Calculated properties

r²SCAN gives La$_4$Rh$_7$P$_6$ [Im$\bar{3}$m, No. 229] an average Bader charge of La of 1.59 e, an average Bader charge of Rh of -0.35 e and an average Bader charge of P of -0.66 e.